Calculated properties

Within DFT (PBE), a nanosheet of WS2 (in the WSe2 lattice) (remark: without LO-TO splitting) is found to have a highest optical phonon frequency at Γ of 404 1/cm.